HSE06 run on BaS3 in Aea2, (100) surface plane, 10.3 Å film finished: ionization potential = 4.88 eV